vdW-DF-cx gives PtTe (platinum telluride) (R-3m, #166) a density of 11.86 g/cm³, an energy above competing phases of -1 meV/atom and a states at Fermi level of 0.48 per eV per atom.
r2SCAN meta-GGA predicts that the Sr-Hg compound Sr₃Hg₂ (P4/mbm, #127) has a density of 6.07 g/cm³, an energy above competing phases of 3 meV/atom, a cohesive energy of 1.74 eV/atom and a states at Fermi level of 0.80 per eV per atom.
r2SCAN+rVV10 gives CaZr4Se8 (R-3m) a density of 5.12 g/cm³, an energy above competing phases of 7 meV/atom, a cohesive energy of 5.37 eV/atom and a states at Fermi level of 0.35 per eV per atom.
r2SCAN meta-GGA gives Y4HfN5 (I4) a density of 7.22 g/cm³, an energy above competing phases of 12 meV/atom, a cohesive energy of 6.65 eV/atom and a states at Fermi level of 0.14 per eV per atom.